With r2SCAN+U shifted to the HSE06 gap, we obtain for VGaO3 in P63/mmc a refractive index at 589 nm (across c) of 2.08 and a refractive index at 589 nm (along c) of 1.99.
Calculations on MnLa2Ge3 in Fmmm with r2SCAN yield a states at the Fermi level of 0.44 per eV per atom.